Relaxed structures from a DFT study of the aqueous cleavage of the Ta-O bond of TaO(OH)2-OTaO(OH)2 (a cluster model of Ta2O5) by H3PO4; 3 further explicit waters

They can include metastable forms and fragments. Learned potentials proposed many of the starting structures.

An intermediate (13 H, 14 O, 1 P and 2 Ta atoms, singlet), relaxed in B3LYP-D4 in a continuum of water:
30
pbc="F F F"
O 1.835 1.576 3.42
Ta 0.253 1.583 2.342
O -0.326 -0.33 2.699
O 0.505 3.369 1.682
O 1.072 0.761 0.707
Ta 1.058 0.089 -1.029
O 2.945 -0.217 -1.187
O 0.724 1.746 -1.937
O 0.902 -0.744 -3.101
O -1.084 -0.25 -0.927
P -0.995 -1.756 -0.481
O -1.443 -1.889 1.013
O -1.735 -2.736 -1.321
O 0.58 -1.863 -0.558
O -1.045 2.12 3.689
O -0.368 -2.953 -3.668
O -1.576 1.589 0.979
H -0.976 -1.254 1.681
H 0.087 3.99 1.07
H 0.16 1.929 -2.703
H 0.76 -0.128 -3.837
H 2.114 0.869 4.022
H 0.455 -1.618 -3.348
H 0.199 -3.74 -3.652
H -0.803 -0.493 3.527
H -1.81 1.614 4.001
H 3.412 -0.647 -1.919
H -0.92 -3.008 -2.847
H -2.424 1.476 1.435
H -1.554 0.917 0.247

An intermediate (13 H, 14 O, 1 P and 2 Ta atoms, singlet), relaxed in B3LYP-D4 in a continuum of water:
30
pbc="F F F"
O 1.71 -0.214 3.098
Ta 0.093 0.242 2.152
O -0.926 -1.331 2.498
O -0.489 1.055 -1.904
O 0.616 -0.272 0.398
Ta 1.238 -0.359 -1.451
O 2.148 1.347 -0.976
O 1.62 -0.19 -3.317
O 2.629 -1.639 -1.12
O -2.383 -0.518 -0.953
P -1.688 -1.872 -1.028
O -1.582 -2.643 0.254
O -2.495 -2.826 -2.041
O -0.292 -1.657 -1.726
O -0.551 1.451 3.518
O 1.001 2.131 1.317
O -1.7 1.023 1.054
H -1.209 -1.878 1.706
H -1.343 0.604 -1.645
H 1.429 0.273 -4.143
H 2.794 -2.055 -0.26
H 2.355 -0.86 2.769
H 1.473 2.76 1.884
H -2.662 -2.429 -2.912
H -0.456 1.885 -1.402
H -0.835 2.376 3.502
H 2.474 1.929 -1.679
H 1.527 1.988 0.48
H -2.459 1.255 1.611
H -2.038 0.424 0.317
